First-principles data

CsRbLi2Te2 in P4mm by GGA-PBEsol -> elastic constant C13 12.00 GPa, elastic constant C33 25.85 GPa, elastic constant C44 7.19 GPa, Poisson's ratio (Hill average) 0.263, longitudinal speed of sound in a polycrystal 2.760 km/s, transverse speed of sound in a polycrystal 1.565 km/s
TaPt2 in No. 139 by GGA-PBEsol -> elastic constant C13 190.1 GPa, elastic constant C33 497.6 GPa, elastic constant C44 103.5 GPa, Drude plasma energy (mean over directions) 4.594 eV, Drude plasma energy (in the basal plane) 4.727 eV, Drude plasma energy (along c) 4.316 eV
Ti3Te4 in R-3m by rVV10 -> elastic constant C13 25.13 GPa, elastic constant C33 56.90 GPa, elastic constant C44 6.81 GPa, largest spin moment on one atom 1.249 μB, Poisson's ratio (Hill average) 0.328
Ca2AuMg in P4/mmm by BLYP -> elastic constant C13 30.19 GPa, elastic constant C33 51.56 GPa, elastic constant C44 28.16 GPa, Poisson's ratio (Hill average) 0.285, longitudinal speed of sound in a polycrystal 3.619 km/s, transverse speed of sound in a polycrystal 1.985 km/s
Al2SeS in R3m by PBEsol+D3 -> elastic constant C13 12.49 GPa, elastic constant C33 40.01 GPa, elastic constant C44 11.18 GPa, Poisson's ratio (Hill average) 0.247
Ba2SrZn in P4/mmm by GGA-PBEsol -> elastic constant C13 8.79 GPa, elastic constant C33 21.47 GPa, elastic constant C44 11.03 GPa, Drude plasma energy (mean over directions) 3.015 eV, Drude plasma energy (in the basal plane) 3.205 eV, Drude plasma energy (along c) 2.594 eV
HfPtPdAu in No. 119 by GGA-PBEsol -> elastic constant C13 169.8 GPa, elastic constant C33 313.0 GPa, elastic constant C44 108.2 GPa, Poisson's ratio (Hill average) 0.320, longitudinal speed of sound in a polycrystal 4.364 km/s, transverse speed of sound in a polycrystal 2.247 km/s
ordered Mg0.5Hg0.5S in No. 156 by GGA-PBEsol -> elastic constant C13 43.32 GPa, elastic constant C33 85.12 GPa, elastic constant C44 14.60 GPa, Poisson's ratio (Hill average) 0.372, longitudinal speed of sound in a polycrystal 4.000 km/s, transverse speed of sound in a polycrystal 1.803 km/s
WRu2Zn in No. 123 by HSE -> elastic constant C13 168.5 GPa, elastic constant C33 335.9 GPa, elastic constant C44 119.6 GPa, Poisson's ratio (Hill average) 0.304, longitudinal speed of sound in a polycrystal 5.433 km/s, transverse speed of sound in a polycrystal 2.884 km/s
HfMnAu4 in P4/mmm by GGA-PBEsol -> elastic constant C13 130.4 GPa, elastic constant C33 256.6 GPa, elastic constant C44 61.37 GPa, largest spin moment on one atom 3.995 μB, Poisson's ratio (Hill average) 0.367
AgZn2InSe4 in No. 121 by GGA-PBEsol -> elastic constant C13 51.44 GPa, elastic constant C33 77.76 GPa, elastic constant C44 28.43 GPa, Poisson's ratio (Hill average) 0.346, longitudinal speed of sound in a polycrystal 3.924 km/s, transverse speed of sound in a polycrystal 1.905 km/s
AgInSnTe4 in I-4 by LDA -> elastic constant C13 25.96 GPa, elastic constant C33 47.07 GPa, elastic constant C44 22.44 GPa, Poisson's ratio (Hill average) 0.282, longitudinal speed of sound in a polycrystal 2.989 km/s, transverse speed of sound in a polycrystal 1.646 km/s
BaMgAsH in No. 129 by HSE -> elastic constant C13 25.21 GPa, elastic constant C33 45.21 GPa, elastic constant C44 27.94 GPa, Poisson's ratio (Hill average) 0.220, longitudinal speed of sound in a polycrystal 4.159 km/s, transverse speed of sound in a polycrystal 2.493 km/s
PoAlGaSe4 in No. 82 by GGA-PBEsol -> elastic constant C13 11.55 GPa, elastic constant C33 81.79 GPa, elastic constant C44 18.39 GPa, Poisson's ratio (Hill average) 0.149, longitudinal speed of sound in a polycrystal 2.947 km/s, transverse speed of sound in a polycrystal 1.893 km/s
Na2ZrCl6 in No. 148 by rVV10 -> elastic constant C13 7.43 GPa, elastic constant C33 22.07 GPa, elastic constant C44 6.62 GPa, Poisson's ratio (Hill average) 0.267
Zn2Y in No. 191 by GGA-PBEsol -> elastic constant C13 51.78 GPa, elastic constant C33 89.04 GPa, elastic constant C44 44.18 GPa, Drude plasma energy (mean over directions) 5.280 eV, Drude plasma energy (in the basal plane) 4.660 eV, Drude plasma energy (along c) 6.341 eV
ordered Rb0.5K0.5CaAs in No. 99 by GGA-PBEsol -> elastic constant C13 16.91 GPa, elastic constant C33 38.04 GPa, elastic constant C44 5.79 GPa, Poisson's ratio (Hill average) 0.300, longitudinal speed of sound in a polycrystal 3.571 km/s, transverse speed of sound in a polycrystal 1.909 km/s
MgTi2C in R3m by GGA-PBEsol -> elastic constant C13 33.17 GPa, elastic constant C33 181.4 GPa, elastic constant C44 10.25 GPa, Poisson's ratio (Hill average) 0.343
AgInAt4 in No. 82 by GGA-PBEsol -> elastic constant C13 8.05 GPa, elastic constant C33 14.84 GPa, elastic constant C44 7.47 GPa, Poisson's ratio (Hill average) 0.268, longitudinal speed of sound in a polycrystal 1.489 km/s, transverse speed of sound in a polycrystal 0.838 km/s
FeNi2MgN in No. 123 by GGA-PBEsol -> elastic constant C13 122.7 GPa, elastic constant C33 322.5 GPa, elastic constant C44 82.35 GPa, largest spin moment on one atom 1.099 μB, Poisson's ratio (Hill average) 0.300, longitudinal speed of sound in a polycrystal 6.778 km/s
AuInTe2 in No. 160 by GGA-PBEsol -> elastic constant C13 29.24 GPa, elastic constant C33 69.25 GPa, elastic constant C44 8.65 GPa, Drude plasma energy (mean over directions) 1.881 eV, Drude plasma energy (in the basal plane) 1.936 eV, Drude plasma energy (along c) 1.767 eV
Sr3Fe2PbO9 in No. 164 by GGA-PBEsol (remark: doubtful: it relaxed to a cell whose proportions differ from the given one's by over 8%) -> elastic constant C13 48.97 GPa, elastic constant C33 67.85 GPa, elastic constant C44 64.20 GPa, largest spin moment on one atom 2.284 μB, Poisson's ratio (Hill average) 0.210, longitudinal speed of sound in a polycrystal 4.919 km/s
ordered BeZn0.5Hg0.5Se2 in No. 82 by GGA-PBEsol -> elastic constant C13 52.43 GPa, elastic constant C33 91.18 GPa, elastic constant C44 42.69 GPa, Poisson's ratio (Hill average) 0.289, longitudinal speed of sound in a polycrystal 4.309 km/s, transverse speed of sound in a polycrystal 2.347 km/s
Ca2SnSe3 in No. 164 by GGA-PBEsol -> elastic constant C13 38.75 GPa, elastic constant C33 86.22 GPa, elastic constant C44 43.67 GPa, Poisson's ratio (Hill average) 0.251, longitudinal speed of sound in a polycrystal 4.522 km/s, transverse speed of sound in a polycrystal 2.608 km/s